DFT results

We ran HSE06@PBE on KLiNbO6Ta (R3) and found that its calculated minimum direct band gap is 4.465 eV.